First-principles data

We ran r2SCAN on Zn at the Σ3 (111)[1-10] symmetric tilt grain boundary (coherent twin) in fcc Rh (substituting for Rh, 5.33 solute atoms per nm²) and found that its minimum Zn-Rh distance is 2.68 Å, its Bader charge of the Zn solute is 0.49 e and its additional expansion perpendicular to the boundary plane vs. the clean boundary is -0.01 Å.